Calculated properties

We ran DFT-HSE06 on KHg2InSe4 [I222] (under +4.5% shear between [100] and [010]) and found that its calculated band gap is 2.22 eV.
When Ba2CaMgC4O12 [Pm] is calculated with DFT-HSE06, the calculated band gap is 6.56 eV.
When InGaAl3P5 [R3m] is calculated with DFT-HSE06, the calculated band gap is 1.84 eV.
We ran DFT-r2SCAN on Ti2NiB2 [P4/mbm] and found that its calculated band gap is 0.00 eV.
We ran DFT-PBEsol on Mg2PbS3 [P-3m1] and found that its calculated band gap is 1.17 eV.
When TiNb2TaC4 [Pmmm] is calculated with DFT (LDA), the calculated band gap is 0.00 eV.
When PbZnSSe [P63mc] (at a pressure of 3 GPa) is calculated with TPSSh, the calculated band gap is 0.93 eV.
We ran DFT-PBEsol on In2TeS5 [P1] and found that its calculated band gap is 1.69 eV.
When Hg5S4Te [R3m] is calculated with DFT-r2SCAN, the calculated band gap is 0.00 eV.
When rock-salt SrO [Fm-3m] is calculated with DD-RSH-CAM, the calculated band gap is 6.43 eV. Experiment gives it a band gap of 5.9 eV (rock-salt).
We ran DFT-HSE06 on CsAgS [P-6m2] (lattice parameters set to RbAgS values) and found that its calculated band gap is 1.70 eV.
We ran DFT-HSE06 on Rh2CuSi [Immm] and found that its calculated band gap is 0.00 eV.